Formula  Symmetry  System  Theory  Remark  Result
Cu3VS2Te2  Cmm2  Zn substituting for Cu (site 2 of 2), 1 in 12  r²SCAN  -  net μ_spin per cell 1 Bohr magnetons; highest spin moment of any atom 0.677 Bohr magnetons
MoCs₂OBr₅  No. 107  (100)-oriented surface, 7.5 Å film  PBEsol  -  surface energy 0.08 J m-2
PtRu  No. 187  (11-20)-oriented surface, 5.5 Å film  r²SCAN  -  average nearest-neighbor distance ⟨dNN⟩ 2.556 angstrom; geometric slab thickness excluding atomic radii 4.021 angstrom; closest atom–atom distance 2.495 angstrom
ZnPdPtSc  No. 119  -  PBEsol  -  volume 15.3 Å3/atom
ZnCd₅STe₅  No. 156  In incorporated on the Cd sublattice (In_{Cd}) (site 4 of 5), 1 in 15  r²SCAN  doubtful: the moment doesn't fit the electron count, so bands are partly filled on this k-mesh  net μ_spin per cell 0.778 Bohr magnetons; highest spin moment of any atom 0.204 Bohr magnetons
BaAs₃  No. 12  -  B3PW91  -  volume 28.4 Å3/atom
ordered Sr₀.₅Ca₀.₅CrO₄  No. 119  -  PET-MAD-S 1.6 (machine-learned potential)  -  elastic stiffness coefficient c44 28.69 GPa; Poisson's ratio (Hill) 0.337; isotropic aggregate VP 5.558 km/s; polycrystalline shear wave velocity 2.756 km/s; elastic-constant Debye temperature TD 377.4 K
TiZr₂S₃Se₃  No. 146  -  rev-vdW-DF2  -  median of the energy distribution of optical transitions 1.801 eV
WTi3C4  I4/mmm  Re substituting for W, 1 in 4  PBEsol  -  density of states N(E) averaged over approximately EF ± 0.4 eV 0.287 states/eV per atom
Al₄N₃P  No. 36  -  LDA  -  calculated maximum gap around the Fermi energy 1.789 eV; calculated energy gap between occupied and unoccupied states 1.789 eV
VCoO₄  No. 12  (001)-oriented surface, 17.8 Å film  HISS  -  IP 8.38 eV
Cu₄PdNb  No. 216  neutral Cu vacancy defect (Vac_{Cu}), 24-atom cell, from the pure elements  PBEsol  -  formation energy 0.96 eV